Within TPSS, a sheet of Sb2S3 (uniaxially strained by +1.6% along a shortest lattice vector, transverse dimensions unchanged) is found to have an E_vac − E_VBM of 5.6 eV.
Within PBEsol+D3, a sheet of Sb2Te3 is found to have an E_vac − E_VBM of 4.9 eV.